DFT results

1. amorphous Ga-Zn mixed oxide with a molar Ga-to-Zn ratio of 1:2, Zn atom (neighbours O at 1.91, 2.03 and 2.05 Å; H at 1.66 Å; nearest metal Zn at 2.55 Å; 1.66 Å from the defect) at an O vacancy holding two H (charge 0; as two H on metals; the missing O was bonded to 1 Ga and 3 Zn; nearest metals Ga at 1.7 Å, Zn at 2.2 Å, Zn at 2.4 Å, Zn at 2.5 Å and Zn at 3.3 Å): LAK on r²SCAN geometries (remark: such values missed their lab check; a learned potential made the glass; includes a lasting rearrangement of the glass) ⁶⁷Zn quadrupole coupling C_Q (eQV_zz/h) -21.5 MHz, electric-field-gradient (EFG) asymmetry η 0.67
2. amorphous In-Ga-Zn oxide (In:Ga:Zn = 2:1:3), Zn atom (bonded to 4 O; to 5 O without the defect; 2.36 Å from the defect) at an O vacancy (charge +2; the missing O was bonded to 3 In and 1 Zn; nearest metals In at 2.2 Å, Zn at 2.4 Å, In at 2.4 Å, In at 2.5 Å and Zn at 2.8 Å): HSE06 on r²SCAN geometries (remark: such values missed their lab check; a learned potential made the glass) ⁶⁷Zn quadrupole coupling C_Q (eQV_zz/h) -20.3 MHz
3. amorphous In-Zn oxide (In:Zn = 1:3), Zn atom (bonded to 4 O at 1.96 to 2.04 Å) (the lower in coupling of 2 such), defect-free, quenched sample 6: r²SCAN (remark: such values missed their lab check; a learned potential made the glass) ⁶⁷Zn quadrupole coupling C_Q (eQV_zz/h) -18.5 MHz, electric-field-gradient (EFG) asymmetry η 0.74
4. non-crystalline In–Ga–Zn oxide with [In]:[Ga]:[Zn] = 5:1:6, Zn atom (bonded to 3 O at 1.86 to 1.93 Å), defect-free, melt-quenched sample 5: HSE06 on r²SCAN geometries (remark: such values missed their lab check; a learned potential made the glass) ⁶⁷Zn quadrupole coupling C_Q (eQV_zz/h) 50.4 MHz
5. non-crystalline In–Ga–Zn oxide with [In]:[Ga]:[Zn] = 1:3:6, Zn atom (bonded to 4 O; to 5 O without the defect; 2.36 Å from the defect) at an O vacancy (charge 0; the missing O was bonded to 1 Ga and 3 Zn; nearest metals Ga at 1.6 Å, Zn at 1.6 Å, Zn at 2.1 Å, Zn at 2.4 Å and Ga at 3.4 Å): r²SCAN (remark: such values missed their lab check; a learned potential made the glass) ⁶⁷Zn quadrupole coupling C_Q (eQV_zz/h) 39.7 MHz, electric-field-gradient (EFG) asymmetry η 0.71
6. amorphous In-Zn mixed oxide with a molar In-to-Zn ratio of 2:1, Zn atom (bonded to 4 O; 3.58 Å from the defect) at interstitial H (charge -1; as H on metal; nearest metals In at 1.8 Å, In at 2.0 Å, Zn at 2.9 Å, Zn at 3.1 Å and In at 3.4 Å): HSE06 on r²SCAN geometries (remark: such values missed their lab check; a learned potential made the glass; usually not the lowest form at this charge) ⁶⁷Zn quadrupole coupling C_Q (eQV_zz/h) 20.9 MHz
7. amorphous Ga-Zn mixed oxide with a molar Ga-to-Zn ratio of 1:5, Zn atom (bonded to 4 O; 3.63 Å from the defect) at an O vacancy holding one H (charge +1; as H on metal; the missing O was bonded to 1 Ga and 3 Zn; nearest metals Ga at 1.7 Å, Zn at 2.0 Å, Zn at 2.3 Å, Zn at 2.4 Å and Zn at 3.4 Å): HSE06 on r²SCAN geometries (remark: such values missed their lab check; a learned potential made the glass) ⁶⁷Zn quadrupole coupling C_Q (eQV_zz/h) 22.0 MHz
8. amorphous Ga-Zn mixed oxide with a molar Ga-to-Zn ratio of 1:1, Zn atom (bonded to 4 O; 3.53 Å from the defect) (the higher in coupling of 2 such) at an O vacancy holding one H (charge -1; as H on metal; the missing O was bonded to 2 Ga and 1 Zn; nearest metals Ga at 1.7 Å, Ga at 2.0 Å, Zn at 2.2 Å, Ga at 3.6 Å and Ga at 3.6 Å): r²SCAN (remark: such values missed their lab check; a learned potential made the glass; metals trap two of the electrons; the sign means little, as η is near 1) ⁶⁷Zn quadrupole coupling C_Q (eQV_zz/h) 17.5 MHz, electric-field-gradient (EFG) asymmetry η 0.98
9. amorphous In-Ga-Zn oxide (In:Ga:Zn = 2:1:2), Zn atom (bonded to 4 O; 2.88 Å from the defect) at an O vacancy (charge 0; the missing O was bonded to 2 In and 2 Ga; nearest metals In at 1.9 Å, Ga at 2.1 Å, Ga at 2.2 Å, In at 2.4 Å and Zn at 2.9 Å): LAK on r²SCAN geometries (remark: such values missed their lab check; a learned potential made the glass; it may ionize in a larger cell) ⁶⁷Zn quadrupole coupling C_Q (eQV_zz/h) 29.7 MHz
10. amorphous In-Ga-Zn oxide (In:Ga:Zn = 1:1:4), Zn atom (bonded to 4 O at 1.97 to 2.09 Å), defect-free, quenched sample 6: HSE06 on r²SCAN geometries (remark: such values missed their lab check; a learned potential made the glass) ⁶⁷Zn quadrupole coupling C_Q (eQV_zz/h) 15.2 MHz
11. glassy InGaZnO4, Zn atom (with a share of the trapped electrons; neighbours O at 2.01, 2.09, 2.30 and 2.31 Å; nearest metal Ga at 2.40 Å; 1.72 Å from the defect) at an O vacancy holding one H (charge -1; as H on metal; the missing O was bonded to 1 In, 1 Ga and 1 Zn; nearest metals Ga at 1.7 Å, Zn at 1.7 Å, In at 2.4 Å, Ga at 2.6 Å and In at 2.9 Å): r²SCAN (remark: such values missed their lab check; a learned potential made the glass; it may ionize in a larger cell; metals trap two of the electrons, and in HSE06 such forms are almost never as stable as charge +1) ⁶⁷Zn quadrupole coupling C_Q (eQV_zz/h) 16.6 MHz, electric-field-gradient (EFG) asymmetry η 0.38
12. amorphous In-Zn oxide (In:Zn = 1:5), Zn atom (bonded to 4 O at 1.92 to 1.98 Å) (the lower in coupling of 2 such), defect-free, quenched sample 3: HSE06 on r²SCAN geometries (remark: such values missed their lab check; a learned potential made the glass) ⁶⁷Zn quadrupole coupling C_Q (eQV_zz/h) 11.8 MHz
13. non-crystalline In–Ga–Zn oxide with [In]:[Ga]:[Zn] = 1:4:1, Zn atom (bonded to 4 O; 3.37 Å from the defect) at interstitial H (charge +1; as a hydroxyl; nearest metals Ga at 2.4 Å, Zn at 2.5 Å, In at 2.6 Å, In at 2.8 Å and Zn at 3.4 Å): LAK on r²SCAN geometries (remark: such values missed their lab check; a learned potential made the glass) ⁶⁷Zn quadrupole coupling C_Q (eQV_zz/h) 30.7 MHz
14. amorphous In-Zn oxide (In:Zn = 1:2), Zn atom (bonded to 4 O; 3.06 Å from the defect) at an O vacancy (charge +2; the missing O was bonded to 2 In and 2 Zn; nearest metals In at 2.4 Å, Zn at 2.5 Å, Zn at 2.7 Å, In at 2.8 Å and Zn at 2.9 Å): HSE06 on r²SCAN geometries (remark: such values missed their lab check; a learned potential made the glass; includes a lasting rearrangement of the glass) ⁶⁷Zn quadrupole coupling C_Q (eQV_zz/h) 11.4 MHz